DFT results

Calculations on BeCCa [P63/mmc, hexagonal] with HSE06 hybrid DFT yield a calculated least direct gap of 0.69 eV.
With r2SCAN meta-GGA, we obtain for B2BaHfO6 [R-3, rhombohedral] a calculated least direct gap of 5.41 eV.